First-principles data

compound; space group; system; theory; remark; result; measured
Hg2Zn4S3Se3; P1; substitutional Cd on the Zn site (site 2 of 4), 1 in 8; r2SCAN+D3(BJ); doubtful: it includes the strain energy of another functional's geometry; substitution energy 0.2 eV; -
La3CrAlS7; P63; neutral S vacancy (site 3 of 3), 24-atom cell; SCAN+rVV10; -; "net spin magnetic moment per cell 8.002 μB; maximum local spin moment 3.657 μB"; -
FeB-type TiSi; Pnma; -; PBEsol; -; heat of formation -0.9 eV/atom; formation enthalpy = -39.2 kcal/mol (orthorhombic)
In5Ga2P3Sb4; Cm; neutral In self-interstitial, 42-atom cell, from the pure elements; r²SCAN; -; ΔEf 1.1 eV; -
Mg7In2Ga2; C2/m; (100) face, 10.3 Å film; rMS-RPBEl; -; work function 3.6 eV; -
Y2ScGaN4; C2/m; (010) surface, 6.5 Å film; r2SCAN+D3(BJ); -; calculated lowest direct bandgap 1.529 eV; -
Sn4PtS10; P-3m1; neutral S vacancy (site 4 of 5), 45-atom cell; HSE06+D3(BJ); -; "calculated largest eigenvalue gap in the neighborhood of the Fermi level 1.517 eV; calculated HOMO-LUMO gap 1.517 eV"; -
Mg6CdZnO8; Cmmm; substitutional Cu on the Mg site (site 2 of 2), 1 in 12; r2SCAN+D4; -; "net spin magnetic moment per cell 1 μB; maximum local spin moment 0.668 μB"; -